Simulation summary

1. Mo1 Ta1 Zr1 in Cmmm, No. 65, 1/1 superlattice: PBE average distance from Zr to its 14 nearest neighbors 3.132 Å